Calculated properties

Task: estimate the DD-r²SCAN result for Ge(Si)-Na(i) in alpha-quartz SiO2 (net spin 0 μB at charge +1 and 1 μB at charge 0, in a metastable form at charge +1) (remark: one charge is never the lowest (negative U); one vibration describes it poorly; from an extrapolated curve; such values missed their lab check).
Answer: Huang Rhys factor (charge 0, from the geometry of charge +1) 96

Task: estimate the r²SCAN on HSE06 geometries result for Ti(Hf)-Li(i) in monoclinic HfO2 in P21/c (charge 0, spin 1/2, about C1 symmetry, nucleus: Li with 5 O at 1.86 to 2.10 Å, 1 Ti at 2.31 Å and 1 Hf at 2.66 Å, part of the defect, 2.31 Å from the atom with the most spin).
Answer: isotropic ⁷Li hyperfine coupling a 11.0 MHz, axial ⁷Li hyperfine coupling b (A∥ = a + 2b) 3.59 MHz, quadrupole coupling eQVzz/h of ⁷Li -0.20 MHz and net spin on the atom (in its Voronoi cell) 0.035 electrons